DFT results

Calculations on the band of the bend of OH bonded to Hf (mixed with the torsion of OH bonded to Si; one mode per cell) at the reacting site after the step Hf-O-H* + TiCl4 → Hf-O-TiCl3* + HCl (earlier: HfCl4 binds at O-H and loses Cl as HCl, then H2O replaces the grafted group's Cl with OH, releasing HCl (three times)) on OH-terminated α-cristobalite SiO$_{2}$(101) with 4.9 single Si-OH groups per nm² (1.6 nm² surface cell) with rev-vdW-DF2 (remark: not checked against measurements; the product may have lower forms) yield an absolute IR intensity A per cell (E-field perpendicular to the surface) of 0.1 km/mol.
With r²SCAN+rVV10, we obtain for the band of the Si-Si stretch of SiH3 bonded to Si (one mode per cell) at the reacting site after the step Si2H6(g) → Si2H5* + H* (at neighbouring atoms of two dimers in one row (bare Si and bare Ge)) on clean 2×1-reconstructed Si(001) surface (2.4 nm² surface cell) (remark: not checked against measurements; the product may have lower forms) an absolute IR intensity A per cell (E-field perpendicular to the surface) of 0.8 km/mol.